Simulation summary

crystal	theory	excess volume [Å]
Σ = 3 (111) boundary in copper (form II)	PET-MAD (a learned potential)	0.0115